Simulation summary

Calculations on an unsupported (111) nanosheet comprising 6 cationic layers of m-ZrO$_2$ (P21/c) (2 substitutional La (Zr site, second cation layer) and 1 V_O per 49 Å² supercell, clean slab) with r2SCAN on r2SCAN+rVV10 geometries (remark: the same calculation in r2SCAN+rVV10 missed its lab check) yield a segregation energy relative to the film center (negative if favorable) of -0.646 eV per La.